Calculated properties

When Cd/1T-SnS$_2$ monolayer with one upper-face S monovacancy (one Cd atom, no substrate) is calculated with RPBE on r2SCAN+rVV10 geometries (remark: the same calculation in r2SCAN+rVV10 missed its lab check; may not be converged), the energy at the penetration transition state, referenced to the free atom is 1.07 eV and the saddle-point energy for permeation through the sheet, relative to an adatom on the pristine sheet is 0.45 eV.

We ran HSE06-D3(BJ) on r2SCAN+rVV10 geometries on one Br atom on free-standing graphene with a divacancy whose 4 rim atoms are replaced by N (remark: r2SCAN+rVV10 missed the one such barrier measured; partly strain, at r2SCAN+rVV10's lattice constant) and found that its E$_{TS}$ for permeation (relative to the free atom) is 3.10 eV, its E$_{TS}$ for penetration relative to ½ Br$_2$ is 4.25 eV and its saddle-point energy for passage through the sheet, relative to the pristine-sheet adatom is 3.68 eV.

We ran rev-vdW-DF2 on r2SCAN+rVV10 geometries on 1H-MoS$_2$ monolayer (free-standing) with one upper-face S replaced by O, plus one P atom (remark: r2SCAN+rVV10 missed the one such barrier measured; bonds of the sheet break open; partly strain, at r2SCAN+rVV10's lattice constant) and found that its E$_{TS}$ for permeation (relative to the free atom) is 2.33 eV and its saddle-point energy for passage through the sheet, relative to the pristine-sheet adatom is 3.27 eV.

We ran r2SCAN+rVV10 on one B atom on free-standing monolayer h-BN with a six-atom hole (one ring) (remark: not checked against measurements; roughly relaxed, and needn't be a minimum or a saddle) and found that its energy at the narrowest point of the widest pore, relative to the free atom is -2.20 eV.

We ran rev-vdW-DF2 on r2SCAN+rVV10 geometries on one Nb atom on free-standing monolayer 1H-MoTe2 with O in place of one Te of the upper face (remark: the same calculation in r2SCAN+rVV10 missed its lab check; the top is a crossing of two electronic states) and found that its energy at the penetration transition state, referenced to the free atom is -1.59 eV and its saddle-point energy for permeation through the sheet, relative to an adatom on the pristine sheet is 0.81 eV.

We ran rev-vdW-DF2 on r2SCAN+rVV10 geometries on a single F atom on free-standing monolayer 1H-MoS$_2$ with two S vacancies, one per face, as close together as possible (remark: r2SCAN+rVV10 missed the one such barrier measured; bonds of the sheet break open; partly strain, at r2SCAN+rVV10's lattice constant) and found that its E$_{TS}$ for permeation (relative to the free atom) is -2.28 eV, its E$_{TS}$ for penetration relative to ½ F$_2$ is -1.10 eV and its saddle-point energy for passage through the sheet, relative to the pristine-sheet adatom is -0.55 eV.

When Si/graphene (single atom, free-standing sheet, C₆-ring vacancy with its 6 edge atoms replaced by O) is calculated with RPBE-D3(0) on r2SCAN+rVV10 geometries (remark: r2SCAN+rVV10 missed the one such barrier measured; bonds of the sheet break open; partly strain, at r2SCAN+rVV10's lattice constant), the E$_{TS}$ for permeation (relative to the free atom) is 0.61 eV and the saddle-point energy for passage through the sheet, relative to the pristine-sheet adatom is 1.04 eV.

We ran HSE06-D3(BJ) on r2SCAN+rVV10 geometries on one Se atom on free-standing monolayer h-BN with a Stone-Wales defect (the relaxed defect's two sides differ, and one is called the upper) (remark: r2SCAN+rVV10 missed the one such barrier measured; bonds of the sheet break open; new bonds form within the sheet; the atom heals the defect; partly strain, at r2SCAN+rVV10's lattice constant) and found that its E$_{TS}$ for permeation (relative to the free atom) is 0.31 eV and its saddle-point energy for passage through the sheet, relative to the pristine-sheet adatom is 0.78 eV.

We ran HSE06+rVV10 on r2SCAN+rVV10 geometries on one Hf atom on free-standing monolayer 1H-MoSe2 with two neighbouring empty Se columns (remark: the same calculation in r2SCAN+rVV10 missed its lab check) and found that its energy at the penetration transition state, referenced to the free atom is -5.82 eV and its saddle-point energy for permeation through the sheet, relative to an adatom on the pristine sheet is -3.61 eV.

We ran r2SCAN+rVV10 on one Cl atom on free-standing graphene with a divacancy whose 4 rim atoms are replaced by O (remark: r2SCAN+rVV10 missed the one such barrier measured; bonds of the sheet break open) and found that its E$_{TS}$ for permeation (relative to the free atom) is 0.98 eV, its E$_{TS}$ for penetration relative to ½ Cl$_2$ is 2.27 eV and its saddle-point energy for passage through the sheet, relative to the pristine-sheet adatom is 1.87 eV.

We ran HSE06-D3(BJ) on r2SCAN+rVV10 geometries on single Cl atom on free-standing h-BN (monolayer), four-atom vacancy of one N and its three neighbours, 6 rim–H terminations (remark: r2SCAN+rVV10 missed the one such barrier measured; partly strain, at r2SCAN+rVV10's lattice constant) and found that its E$_{TS}$ for permeation (relative to the free atom) is 0.69 eV, its E$_{TS}$ for penetration relative to ½ Cl$_2$ is 2.00 eV and its saddle-point energy for passage through the sheet, relative to the pristine-sheet adatom is 1.19 eV.

When one Y atom on a free-standing graphene membrane with a F-terminated nanopore made by removing one six-membered ring, with 6 rim atoms bearing one F each is calculated with RPBE on r2SCAN+rVV10 geometries (remark: the same calculation in r2SCAN+rVV10 missed its lab check), the energy at the penetration transition state, referenced to the free atom is -1.29 eV and the saddle-point energy for permeation through the sheet, relative to an adatom on the pristine sheet is -0.34 eV.

We ran rev-vdW-DF2 on r2SCAN+rVV10 geometries on one Cl atom on a free-standing trigonal prismatic (1H) WS$_2$ monolayer with one top-plane S atom removed (remark: r2SCAN+rVV10 missed the one such barrier measured; bonds of the sheet break open; partly strain, at r2SCAN+rVV10's lattice constant) and found that its E$_{TS}$ for permeation (relative to the free atom) is 4.56 eV, its E$_{TS}$ for penetration relative to ½ Cl$_2$ is 5.98 eV and its saddle-point energy for passage through the sheet, relative to the pristine-sheet adatom is 5.52 eV.

When single H atom on free-standing 1L h-BN with a 21.8° 5–7 tilt grain boundary and B–B bonds (inequivalent top and bottom sides of the relaxed defect, top assigned to one of them by convention) is calculated with r2SCAN+rVV10 (remark: not checked against measurements; roughly relaxed, and needn't be a minimum or a saddle), the energy at the narrowest point of the widest pore, relative to the free atom is 0.41 eV.

We ran HSE06+rVV10 on r2SCAN+rVV10 geometries on a single Fe atom on unsupported monolayer hexagonal BN with a six-atom ring hole passivated by 6 H, one per rim atom (remark: the same calculation in r2SCAN+rVV10 missed its lab check) and found that its energy at the penetration transition state, referenced to the free atom is 0.84 eV and its saddle-point energy for permeation through the sheet, relative to an adatom on the pristine sheet is 0.83 eV.

We ran RPBE-D3(0) on r2SCAN+rVV10 geometries on one O atom on free-standing monolayer h-BN with a four-atom hole (one N and its three neighbours) (remark: r2SCAN+rVV10 missed the one such barrier measured; bonds of the sheet break open; partly strain, at r2SCAN+rVV10's lattice constant) and found that its E$_{TS}$ for permeation (relative to the free atom) is -4.59 eV, its E$_{TS}$ for penetration relative to ½ O$_2$ is -1.71 eV and its saddle-point energy for passage through the sheet, relative to the pristine-sheet adatom is -2.99 eV.

When Zr/1T-HfSe$_2$ monolayer with one upper-face Se monovacancy (one Zr atom, no substrate) is calculated with RPBE on r2SCAN+rVV10 geometries (remark: the same calculation in r2SCAN+rVV10 missed its lab check; may not be converged), the energy at the penetration transition state, referenced to the free atom is -2.78 eV and the saddle-point energy for permeation through the sheet, relative to an adatom on the pristine sheet is 1.61 eV.

We ran rev-vdW-DF2 on r2SCAN+rVV10 geometries on Cr on free-standing pristine 1L 1H-WSe$_2$ under +6% biaxial strain (tensile) (remark: the same calculation in r2SCAN+rVV10 missed its lab check; the top is a crossing of two electronic states) and found that its energy at the penetration transition state, referenced to the free atom is -0.83 eV.

When a single N atom on suspended graphene containing a Stone–Wales defect is calculated with HSE06-D3(BJ) on r2SCAN+rVV10 geometries (remark: r2SCAN+rVV10 missed the one such barrier measured; bonds of the sheet break open; partly strain, at r2SCAN+rVV10's lattice constant), the E$_{TS}$ for permeation (relative to the free atom) is -1.12 eV, the E$_{TS}$ for penetration relative to ½ N$_2$ is 3.75 eV and the saddle-point energy for passage through the sheet, relative to the pristine-sheet adatom is -0.71 eV.